Computed values

r2SCAN+rVV10 predicts that the ligand transfer O* + SF4 → O-SF3* + F*, which hands F to a top Mg atom (originally bonded to 5 O) on clean MgO(100) slab (1.41 nm² cell) has a length of the F–Mg bond formed in the reaction, in the product geometry of 1.82 Å and a length of the S–O bond formed in the reaction, in the product geometry of 1.53 Å.